Simulation summary

cubic Sc2O3 (space group Ia-3), Br on O's site
functional: r2SCAN with HSE06 band edges
remark: the host's gap may be too narrow; the carriers probably lie mostly on the host's atoms; this method missed its lab check
(+/0) donor level above the valence band: 4.82 eV
(+/0) donor level below the conduction band: 0.87 eV
(0/-) acceptor level above the valence band: 5.17 eV
(0/-) acceptor level below the conduction band: 0.53 eV

4-layer stack of MoSi2N4 in AbBcBbA CaAbAaC AbBcBbA BcCaCcB stacking, anion positions in capital letters, lowest atomic plane first
functional: r2SCAN+rVV10
interlayer distance between the facing atomic planes of layers 1 and 2 from the bottom: 2.991 angstrom
interlayer distance between the facing atomic planes of layers 2 and 3 from the bottom: 2.988 angstrom
interlayer distance between the facing atomic planes of layers 3 and 4 from the bottom: 2.991 angstrom

In-Ga-O in the amorphous phase (In:Ga at. ratio 1:5), O atom (neighbours Ga at 1.79 Å (which has 4 O), In at 2.00 Å (4 O); 2.5 Å from the defect) at an O vacancy (charge +2; the missing O was bonded to 4 Ga; nearest metals Ga at 2.2 Å, Ga at 2.3 Å, Ga at 3.1 Å, Ga at 3.1 Å and Ga at 3.1 Å), broadened by 1 eV, energy scale aligned to the experimental peak of ZnO
functional: r2SCAN with half a core hole
remark: such values missed their lab check; a learned potential made the glass; includes a lasting rearrangement of the glass
O K-edge NEXAFS peak position (5th of 5): 545.5 eV

monoclinic HfO₂, Fe interstitial, spin magnetic moments of 3 and 4 μB in charge states +3 and +2, respectively
functional: DD-r2SCAN
remark: a lower electronic state was found; such barriers missed their lab check, and real ones can be far lower
height of the crossing point above the initial-state minimum in the configuration coordinate diagram, electron capture at q = +3: 1.64 eV
electron capture barrier from Marcus theory (initial charge state +3): 1.71 eV

Si(110) with a monolayer of H (one on each outermost Si atom), etch step (*Si)(*SiH)Si(OH)2 + HF(g) → (*Si)SiF(OH)2 + *SiH2 (HF breaking the Si-Si chain bond; once the site has reacted with 1 H2O), 1.25 nm² surface cell
functional: transition-state theory on HSE06-D3(BJ)//r2SCAN+rVV10 with a ωB97M-V cluster correction
remark: r2SCAN+rVV10 missed its lab check on barriers
log₁₀[r(1 Torr, 25 °C)/s⁻¹] for reaction from the gas phase (r per free site): -18.0
log₁₀[r(1 Torr, 250 °C)/s⁻¹] for reaction from the gas phase (r per free site): -9.1
log₁₀[r(1 Torr, 600 °C)/s⁻¹] for reaction from the gas phase (r per free site): -4.3
log10 of the rate constant in s⁻¹ for reaction from the adsorbed state at 25 °C: -15.5
log10 of the rate constant in s⁻¹ for reaction from the adsorbed state at 250 °C: -3.5
log10 of the rate constant in s⁻¹ for reaction from the adsorbed state at 600 °C: 3.0

tetragonal NbAs (space group I4₁md, #109), freestanding (112) thin film (t = 1.13 nm), 10-atomic-layer slab with inequivalent surfaces, ordered N overlayer adsorbed on the Nb-terminated top at a coverage of 3.2 atoms nm⁻², current in the [111̄] direction at 300 K
functional: PBEsol + non-self-consistent spin-orbit coupling on rescaled r2SCAN geometries
remark: not checked against measurements; functionals differ widely on its moments
width-normalised ballistic conductance for a chemical potential shift of -0.2 eV: 2.14 G₀/nm
width-normalised ballistic conductance for a chemical potential shift of -0.1 eV: 2.34 G₀/nm
width-normalised ballistic conductance for a chemical potential shift of +0.1 eV: 2.87 G₀/nm
width-normalised ballistic conductance for a chemical potential shift of +0.2 eV: 2.86 G₀/nm

supported Al5 cluster on low-cristobalite SiO₂(101) covered with OSiMe3 at 2.4 groups/nm² and OH at 2.4 groups/nm², lowest-energy isomer identified, without surface reaction
functional: r2SCAN+rVV10
remark: this method missed its lab check; may include a change of the surface itself; an atom lies within the surface; includes the cost of raising sunken adatoms to the surface; rests on an intact structure that is metastable against reacting with the surface
cluster binding energy per atom vs. separated adatoms on the surface (positive = bound): 1.21 eV
energy cost of splitting off one atom as an isolated adatom: 1.80 eV

Si-N bond breaking by HF(aq) plus H₃O⁺(aq) in SiCN modeled as a Si(NH₂)₃-N(CH₃)SiH₃ cluster, microsolvated by 3 additional H2O, c(preassociated etchant) = 1 mol/L, associative path
functional: PBE0-D3(BJ)/SMD//B3LYP-D4
remark: this method missed its lab check
relative Gibbs energy of intermediate 1 (adduct, 25 °C, separated reactants = 0): -50.7 kJ mol⁻¹
free energy of the second transition state (2 hydrogen transfers) with respect to the isolated reactants at 25 °C: -52.0 kJ mol⁻¹
G(INT2, adduct) − G(separated reactants) at 25 °C: -96.7 kJ mol⁻¹
G(TS3, 2 H transfers) − ΣG(isolated reactants) at 25 °C: -84.7 kJ mol⁻¹
G(INT3, adduct) − G(separated reactants) at 25 °C: -96.1 kJ mol⁻¹

Pb adatom on W(110)
functional: r2SCAN+rVV10
distance to the closest W atom at the energetically most favorable site: 2.87 angstrom
perpendicular height over the clean surface's highest atom, in the most favorable site: 2.35 angstrom
Bader charge at the most stable site: 0.05 e
abs(m_s) of the adatom from Hirshfeld partitioning, lowest-energy adsorption site: 0.00 Bohr magnetons

gas-phase silylation Pt(MeCp)(CH3)3 + Si2Cl6 → Pt(SiCl3)(MeCp)(CH3)2 + SiCl3CH3
functional: transition-state theory with Eckart tunneling on r2SCAN-D4//ωB97X-D3(BJ)
remark: not checked against measurements; part of the path wasn't followed, so the barrier may be higher; a far lower saddle may exist
log10 k at 100 °C (high-pressure limit, k in cm³ molecule⁻¹ s⁻¹): -46.2
log10 k at 200 °C (high-pressure limit, k in cm³ molecule⁻¹ s⁻¹): -40.0
log10 k at 300 °C (high-pressure limit, k in cm³ molecule⁻¹ s⁻¹): -35.9
log10 k at 400 °C (high-pressure limit, k in cm³ molecule⁻¹ s⁻¹): -33.0

Hf on Si's site near the interface of pseudomorphic Si0.75Ge0.25 on Si(001), 2.0 Å into the Si from interface 1, at a site bonded to 4 Si
functional: HISS
remark: one site in one model; shallow levels aren't counted
charge state stable throughout the band gap of Si₀.₇₅Ge₀.₂₅: 0.00 e

amorphous SiO2 with one OH group to six Si (modelled as Si36O75H6), reaction Si-OH + CH3OH → Si-OCH3 + H2O of one molecule with one Si-OH bond, at one 1.61 Å bond picked as typical, with the attacked Si bonded to 4 O, and the leaving O to 1 H and 1 Si at an angle of 123° to the bond
functional: transition-state theory on r2SCAN+rVV10
remark: not checked against measurements; the glass is a bond-switching model; other bonds change too; may be several orders of magnitude too high; includes the molecule's move from another atom, where it may react more easily; no tunnelling or back reaction
common logarithm of the rate constant in s⁻¹ at T = 25 °C, given a molecule neighboring the bond: -14.6